Simulation summary

silver (space group Fm-3m) by GGA-PBE → mean magnitude of the group velocity on the Fermi surface 13.90 10⁵ m/s, shear modulus (VRH average) 27.87 GPa, Hill-averaged Young's modulus 75.89 GPa, C11 111.3 GPa, C12 81.26 GPa, C44 42.08 GPa; vs expt.: shear modulus 30.3 GPa (293 K, isotropic aggregate), Young's modulus 82.7 GPa (isotropic), C11 124 GPa (A1, single crystal, 298 K, adiabatic), C12 93.67 GPa (fcc, single crystal, 300 K), C44 46.1 GPa (fcc, 298 K)
NiCu (space group P-6m2) by DFT-LDA → mean magnitude of the group velocity on the Fermi surface 3.639 10⁵ m/s
TaNbP2 (space group P3m1) by r2SCAN+SOC → mean magnitude of the group velocity on the Fermi surface 2.356 10⁵ m/s
YbSi (space group Cmcm), +2% biaxial strain in the (100) plane by GGA-PBEsol (remark: doubtful) → mean magnitude of the group velocity on the Fermi surface 1.142 10⁵ m/s
TiVMnFe (space group P4mm) by r²SCAN → mean magnitude of the group velocity on the Fermi surface 4.321 10⁵ m/s
TiFe (space group Pm-3m), +2.4% biaxial strain in the (001) plane by r²SCAN → mean magnitude of the group velocity on the Fermi surface 5.563 10⁵ m/s, energy relative to the unstrained structure 21.21 meV atom⁻¹, half-trace of the in-plane stress tensor (compression negative) 10.62 GPa
Te (space group C2/m) by GGA-PBEsol → mean magnitude of the group velocity on the Fermi surface 7.612 10⁵ m/s
InGaTe2 (space group P4/mmm) by SCAN (remark: doubtful) → mean magnitude of the group velocity on the Fermi surface 8.245 10⁵ m/s
B2 LuAu, +3% isotropic strain within the (001) plane by r²SCAN → mean magnitude of the group velocity on the Fermi surface 7.558 10⁵ m/s, half-trace of the in-plane stress tensor (compression negative) 4.058 GPa
CsCl-type lithium auride (space group Pm-3m), [001]–[110] shear strain: +1.5% by PBE+D3(BJ) (remark: doubtful) → mean magnitude of the group velocity on the Fermi surface 8.486 10⁵ m/s
CuSnO₂ (space group P4mm) by rVV10 → mean magnitude of the group velocity on the Fermi surface 3.735 10⁵ m/s
L12 PdCu₃, initial space group: Pm-3m by r²SCAN (remark: doubtful) → mean magnitude of the group velocity on the Fermi surface 6.783 10⁵ m/s
L12 Cu₃Ag, +1% isotropic strain within the (001) plane by rVV10 (remark: doubtful) → mean magnitude of the group velocity on the Fermi surface 8.559 10⁵ m/s
Ag₂CuSb (space group P3m1), at a pressure of 2.5 GPa by r²SCAN (remark: doubtful: the k-mesh, or the interpolation on it, may be too coarse) → mean magnitude of the group velocity on the Fermi surface 9.003 10⁵ m/s
AgTe₂Se (space group I4/mmm), uniaxial [001] strain of -1.5% by WC → mean magnitude of the group velocity on the Fermi surface 7.447 10⁵ m/s, σ_uniaxial (tensile > 0) -1.479 GPa
HgGeN2 (space group P-6m2), on the lattice of HgSiN2 by PBE+D3(BJ) → mean magnitude of the group velocity on the Fermi surface 3.559 10⁵ m/s
In₂NSb (space group P3m1) by DFT-LDA (remark: doubtful) → mean magnitude of the group velocity on the Fermi surface 4.769 10⁵ m/s
B3 hafnium nitride by GGA-PBEsol (remark: doubtful) → mean magnitude of the group velocity on the Fermi surface 7.447 10⁵ m/s
Ge (space group P63/mmc) by DFT-LDA (remark: doubtful) → mean magnitude of the group velocity on the Fermi surface 12.30 10⁵ m/s
Ag₂CoAl (space group P4/mmm), at a pressure of 6 GPa by GGA-PBEsol → mean magnitude of the group velocity on the Fermi surface 3.171 10⁵ m/s
PdCd₃ (space group Pm-3m), using the PdAu₃ cell parameters by r²SCAN → mean magnitude of the group velocity on the Fermi surface 12.59 10⁵ m/s
LiInAuSn (space group F-43m) by r2SCAN+SOC (remark: doubtful) → mean magnitude of the group velocity on the Fermi surface 8.808 10⁵ m/s
rocksalt titanium nitride (space group Fm-3m) by PW91 (remark: doubtful) → mean magnitude of the group velocity on the Fermi surface 7.044 10⁵ m/s
Pt3Cd (space group Pm-3m) by RPBE+SOC (remark: doubtful) → mean magnitude of the group velocity on the Fermi surface 3.478 10⁵ m/s